First-principles data

Task: estimate the rev-vdW-DF2 result for ZnGeO2 (space group P4/nmm).
Answer: effective mass of electrons 0.51 m_0

Q: What does PBE0@PBE give for Al3 As4 In1 (space group Pm)?
A: The calculated minimum direct band gap is 2.593 eV.